First-principles data

As2 Fe1 Nb4 Zr2 in Amm2 / DFT-HSE06 / N(E) within ~0.2 eV of EF 0.343 states/eV per atom
Cd4Sb2S in I4/mmm / r2SCAN+SOC / N(E) within ~0.2 eV of EF 0.325 states/eV per atom
face-centered cubic Au, under biaxial strain of +1.5% in the (111) plane / DFT (LDA) / N(E) within ~0.2 eV of EF 0.281 states/eV per atom / average Fermi velocity 13.46 10⁵ m/s / average in-plane stress (σxx + σyy)/2 (tensile > 0) 2.476 GPa
Al3 Cu1 Mo2 in P4/mmm / r2SCAN+D3(BJ)-ATM / N(E) within ~0.2 eV of EF 0.495 states/eV per atom
Al4 Co1 Ge2 Sc2 in I4/mmm / r2SCAN-L / N(E) within ~0.2 eV of EF 0.258 states/eV per atom
1T-NbSe2, -2.4% strain applied along the [1-100] axis / optB88-vdW / N(E) within ~0.2 eV of EF 0.584 states/eV per atom / average Fermi velocity 4.632 10⁵ m/s
Co1 Cr3 in Pm-3n / r2SCAN+SOC / N(E) within ~0.2 eV of EF 0.873 states/eV per atom / largest local spin magnetic moment μ_spin 1.429 μ_B / highest atom-resolved orbital moment mL in absolute value 0.059 μ_B
Au1 Ga1 Ni1 Pt1 in P4/nmm / mBEEF / N(E) within ~0.2 eV of EF 0.450 states/eV per atom